Computed values

compound; system; method; remark; transition-state energy relative to the adsorbed state [eV]; saddle-point energy relative to the isolated reactants [eV]
bare Ru(0001) surface; reaction Hf(NEtMe)4 → Hf(NEtMe)3* + NEtMe* (Hf(NEtMe)4 = tetrakis(ethylmethylamido)hafnium), simulation cell cross-section 1.01 nm²; optB88-vdW//r2SCAN+rVV10; "r2SCAN+rVV10 missed its lab check on barriers; crowded by its periodic images"; 0.78; -2.32